Calculated properties

Crystal; Space group; Method; Result
RbAgOsBr6; C2; r2SCAN+rVV10; volume 33.5 Å³/atom
Ra2Ca(BO3)2; C2/m; DFT-r2SCAN; formation energy -3.03 eV/atom
Ti3AlO; Cmcm; DFT-r2SCAN; mean interband ε2 from 800 to 2500 nm 34
EuPuF6; R-3m; r2SCAN+U; "interband ε2 (3 eV) 0.02; interband ε2 (5 eV) 0.22"
LaMg2Sb2; I4/mmm; r2SCAN+rVV10; "mean Bader charge (La) 1.45 e; mean Bader charge (Mg) 1.52 e; mean Bader charge (Sb) -2.25 e"
La8CoIr3; R-3m; r2SCAN+rVV10; "magnetisation 0.044 T; spin polarisation at Fermi level 0.0 %"
BaNiCuZn; R3m; DFT-r2SCAN; "plasma frequency 3.82 eV; rms Fermi velocity 4.76 ×10⁵ m/s; resistivity times mean free path 17.8 ×10⁻¹⁶ Ω m²; lowest plasma frequency 2.19 eV; highest plasma frequency 4.42 eV; resistivity times mean free path along best axis 14.1 ×10⁻¹⁶ Ω m²"
Y2Pt4CuGe3; P-4m2; DFT-r2SCAN; states at Fermi level with spin-orbit coupling 0.48 per eV per atom
LaNi2Zn4; P4_2/mnm; DFT-r2SCAN; "reflectance (450 nm) 55 %; reflectance (550 nm) 58 %; reflectance (633 nm) 60 %; reflectance (650 nm) 60 %"
MoNiAs; P-62m; DFT-r2SCAN; volume 13.4 Å³/atom
ThICl3; C2/m; DFT-HSE06; calculated band gap 4.17 eV
Ca2Pt5Be4; Fmmm; DFT-r2SCAN; volume 15.7 Å³/atom
Pu3BrCl7; P3m1; r2SCAN+rVV10; states at the Fermi level 0.92 per eV per atom
Mg2Ni3Rh; R-3m; DFT-r2SCAN; "absorption of a small sphere in water (400 to 700 nm) 20 μm²/μm³; absorption of a small sphere in water (700 to 1350 nm) 4.2 μm²/μm³"
C14H11N2O11Tb; P-1; r2SCAN+rVV10; distance to the next valence band 0.02 eV
La3Rh4In7; C2/m; DFT-r2SCAN; "states at the Fermi level per eV per atom of its element (La 5d) 0.53; states at the Fermi level per eV per atom of its element (La 4f) 0.079; states at the Fermi level per eV per atom of its element (Rh 4d) 0.48; states at the Fermi level per eV per atom of its element (In 5s) 0.048; states at the Fermi level per eV per atom of its element (In 5p) 0.36"